calcium ferrite-type strontium indium oxide, O self-interstitial (O_i)
functional: HSE06
(0/+2) level relative to the valence band maximum: 0.85 eV
(0/+2) level's depth below the conduction band minimum: 2.63 eV
(-2/0) level relative to the valence band maximum: 3.02 eV
(-2/0) level's depth below the conduction band minimum: 0.46 eV

KNa2O(OH) (I4mm), Na self-interstitial (Na_i), Δμ at the growth limit of lowest defect ΔHf
functional: r²SCAN with HSE06 band edges
defect formation energy at mid-gap: 0.50 eV

zirconium oxide sulfide (P213), neutral S vacancy (VS), S-rich regime
functional: r²SCAN
formation energy: 3.94 eV

Cu2CdSnTe3S (Cm), Cd vacancy (VCd)
functional: r²SCAN+rVV10 with HSE06 band edges
(-1/0) level relative to the valence band maximum: 0.03 eV
(-1/0) level's depth below the conduction band minimum: 0.69 eV
(-2/-1) level relative to the valence band maximum: 0.13 eV
(-2/-1) level's depth below the conduction band minimum: 0.60 eV